Calculated properties

compound; space group; system; method; remark; result
(CH3)3CN-covered Mo(110); -; supercell area of 1.75 nm²; rev-vdW-DF2; -; "work function for an areal density of 4.0 adsorbates per nm² 3.14 eV; mean Bader partial charge summed over each adsorbate, at 4.0 adsorbates per square nanometer -0.98 e"
RuAl(110) slab, initially bare, with H surface coverage of 23.9 atoms per square nanometre; -; 1.00 nm² supercell; r²SCAN+rVV10; "r2SCAN+rVV10's magnetism here may be an artefact; this method missed its lab check on level shifts"; "Φ 4.73 eV; ΔWF vs. unmodified surface -0.10 eV"
clean Cu(111) surface after uptake of 13.7 Br atoms/nm²; -; 0.66 nm² supercell; r²SCAN+rVV10; "a rebuilt layer, which a real surface needn't reach; this method missed its lab check on level shifts"; "Φ 6.09 eV; ΔWF vs. unmodified surface 1.14 eV"
Al3Sc; Pm-3m, No. 221; freestanding 0.95-nm-diameter nanowire oriented along the [110] direction, 24-atom Al18Sc6 repeat unit; PBEsol on rescaled r²SCAN geometries; this method missed its lab check on elements' work functions; work function Φ 3.86 eV
Nb; Im-3m, No. 229; freestanding 0.83-nm-diameter nanowire oriented along the [110] direction, 14 atoms per unit cell; RPBE on rescaled r²SCAN geometries; this method missed its lab check on elements' work functions; work function Φ 3.30 eV
an adlayer of tmeda on Co/Si-terminated CoSi(100); -; 1.56 nm² cell, tmeda: tetramethylethylenediamine; rev-vdW-DF2; -; "work function for an areal density of 0.6 adsorbates per nm² 3.61 eV; mean Bader partial charge summed over each adsorbate, at 0.6 adsorbates per square nanometer 0.13 e; work function for an areal density of 1.3 adsorbates per nm² 2.79 eV; mean Bader partial charge summed over each adsorbate, at 1.3 adsorbates per square nanometer 0.03 e; work function for an areal density of 2.6 adsorbates per nm² 2.88 eV; mean Bader partial charge summed over each adsorbate, at 2.6 adsorbates per square nanometer 0.01 e"
adlayer of tmeda on Al/Ni-terminated NiAl(110); -; 1.64 nm² cell, tmeda: tetramethylethylenediamine; rev-vdW-DF2; -; "work function for an areal density of 0.6 adsorbates per nm² 3.60 eV; mean Bader partial charge summed over each adsorbate, at 0.6 adsorbates per square nanometer -0.18 e; work function for an areal density of 1.2 adsorbates per nm² 2.87 eV; mean Bader partial charge summed over each adsorbate, at 1.2 adsorbates per square nanometer -0.21 e; work function for an areal density of 1.8 adsorbates per nm² 2.89 eV; mean Bader partial charge summed over each adsorbate, at 1.8 adsorbates per square nanometer -0.17 e"
CH3/IrSi(011), Si-terminated (axes b < a < c); -; supercell area of 1.57 nm²; rev-vdW-DF2; "the surface itself rearranges; a forced packing, past saturation"; "work function for an areal density of 12.7 adsorbates per nm² 3.98 eV; mean Bader partial charge summed over each adsorbate, at 12.7 adsorbates per square nanometer -0.46 e"